We ran HSE06 on r2SCAN geometries on a Zn atom (bonded to 4 O; 3.75 Å from the defect) at an O vacancy (charge +2; the missing O was bonded to 2 In and 2 Zn; nearest metals Zn at 2.3 Å, In at 2.4 Å, Zn at 2.5 Å, In at 2.6 Å and Zn at 3.0 Å) in a-InGaZnO (In:Ga:Zn = 5:1:6) (remark: such values missed their lab check; a learned potential made the glass) and found that its zinc-67 quadrupolar coupling C_Q is -17.6 MHz.

When the aqueous cleavage of the Si-H bond of Si(SiH3)(PH2)(OH)-H (a cluster model of silicon with phosphorus) by F⁻ (3 further explicit waters, etchant at 1 mol/L, associative path) is calculated with r2SCAN-D4/SMD//B3LYP-D4 (remark: this method missed its lab check; rough, as its top isn't a saddle), the largest free energy barrier at 25 °C measured from the reactants or any preceding minimum is 71.4 kJ/mol and the decadic logarithm of the Eyring–Polanyi rate per bond in s⁻¹ at 25 °C with etchant at 1 mol dm⁻³ is 0.3.

When methoxo(methyl)bis(methylcyclopentadienyl)hafnium adsorbed on a full inhibitor layer of (dimethylamino)trimethylsilane (bound by SiMe3(NMe2) + H* → SiC3H9* + C2H7N; 2.5 per nm²), less one molecule per cell, on amorphous HfO2 with 6.7 OH per nm² (1.19 nm² cell) is calculated with transition-state theory on rev-vdW-DF2//r2SCAN+rVV10 (remark: not checked against measurements; one patch of a glass that a learned potential made; with estimated vibrations), the Arrhenius activation energy of molecular desorption at 250 °C is 0.84 eV, the lg(k$_{des}$/s⁻¹), molecular desorption, T = 150 °C is 8.7, the lg(k$_{des}$/s⁻¹), molecular desorption, T = 250 °C is 10.7 and the lg(k$_{des}$/s⁻¹), molecular desorption, T = 350 °C is 11.9.

We ran HSE06 on r2SCAN+rVV10 geometries on sphalerite-structure GaN:In (8.33 at.% of cations) (zero external stress, random alloy modelled by one Ga$_{44}$In$_{4}$N$_{48}$ SQS) (remark: this method missed its lab check) and found that its computed electronic band gap (counting any defect levels) is 2.72 eV.

When a Zn substitutional on Zr (ZnZr) in tetragonal zirconia is calculated with DD-RSH-CAM, the (+1/0) level relative to the valence band maximum is 1.68 eV, the (+1/0) level's depth below the conduction band minimum is 4.98 eV, the (0/-2) level relative to the valence band maximum is 2.31 eV and the (0/-2) level's depth below the conduction band minimum is 4.36 eV.

When a free-standing (11-20) film of 6 cation layers cut from α (corundum, R-3c) Al2O3 (indexed on a 4.8 × 4.8 × 13.0 Å cell, with 2 HF taken up on each face per 36 Å² cell) is calculated with r2SCAN on r2SCAN+rVV10 geometries (remark: not checked against measurements; sensitive to the arrangement of H), the absolute electrostatic potential energy difference between the vacuum regions on either side of the slab is 0.00 eV.

When F⁻-promoted hydrolytic cleavage of the Si–N bond of SiF$_{3}$-NHSiH$_{3}$ (a cluster representing silicon nitride) in water (3 additional explicit H₂O, etchant at 1 mol L⁻¹, associative reaction path) is calculated with PBE0-D3(BJ)/SMD//B3LYP-D4 (remark: this method missed its lab check), the ΔG of the product complex vs. separated reactants (25 °C) is -34.7 kJ/mol.

We ran DFT-r2SCAN on an O atom (bonded to 3 In; 3.19 Å from the defect) at an O vacancy holding one H (charge -1; as H on metal; the missing O was bonded to 2 In and 1 Ga; nearest metals Zn at 1.7 Å, In at 2.0 Å, In at 2.5 Å, Zn at 3.0 Å and Ga at 3.5 Å) in amorphous InGaZnO4 (cooled at 270 K/ps) (remark: such values missed their lab check; a learned potential made the glass; it may ionize in a larger cell; metals trap two of the electrons, and in HSE06 such forms are almost never as stable as charge +1) and found that its NQCC C_Q for ¹⁷O is 3.74 MHz and its η (EFG) is 0.17.

When the reaction Ru(tmm)(CO)3* → Ru(tmm)(CO)2* + CO* on Ru(0001) precovered with 7.5 H per nm² (1.59 nm² cell, tmm: trimethylenemethane) is calculated with optB88-vdW//rev-vdW-DF2 (remark: the same calculation in rev-vdW-DF2 missed its lab check on clean surfaces' barriers; an adsorbed state may be short-lived; no saddle, as the path falls straight to the products), the E$_{max}$(proposed path) − E(adsorbed reactant) is 0.03 eV.

When the reaction MoO2Cl2 → MoO2Cl* + Cl* at a full inhibitor layer of (diethylamino)trimethylsilane (bound by SiMe3(NEt2) → C4H10N* + SiC3H9*; 1.3 per nm²) on bare Mo(110) (1.54 nm² cell) is calculated with rev-vdW-DF2//r2SCAN+rVV10 (remark: not checked against measurements; a lower path may exist; the inhibitors move aside, over an unknown barrier; the top may be a constrained point on the way into the layer), the ΔE$_{TS}$ (vs. separated reactants) is -0.34 eV.

When the Cu(100) slab with a single F-for-Cu substitution at 1.8 Å depth is calculated with rev-vdW-DF2 (remark: this method missed its lab check on pure metals; metastable, as the impurity lies over 1 eV lower away from the site), the incorporation energy of F in place of Cu (F supplied by gaseous HF minus ½ H$_{2}$, displaced atom going to crystalline Cu) is 1.81 eV and the ΔE$_{seg}$ (this site minus the equivalent site at 5.4 Å depth) is -0.03 eV.

When the gas-phase DEA reaction AuF$_{2}$ + e⁻ → AuF⁻ + F is calculated with B2GP-PLYP-D3(BJ)//ωB97X-D3(BJ) (remark: not checked against measurements; includes a large, rough spin-orbit shift; an electronic state is unsure), the thermochemical threshold at 0 K is 0.72 eV.